First-principles data

Q: What does r2SCAN-L give for CuAg intermetallic (#59)?
A: The cell volume per atom is 14.9 Å³/atom.

Q: What does DFT (LDA) give for Y$_{2}$SiMoO$_{8}$ (#82) ((001)-plane biaxial strain: +2.4%)?
A: The calculated min. direct gap is 2.448 eV.

Q: What does DFT-r2SCAN give for SrRhF$_{6}$ (strontium rhodium fluoride) (#148) (constrained to the CaRhF$_{6}$ lattice)?
A: The magnetic moment is 0.12 μB/atom.

Task: estimate the DFT-HSE06 result for LaYC$_{4}$ (lanthanum yttrium carbide) (#65).
Answer: cell volume per atom 15.5 Å³/atom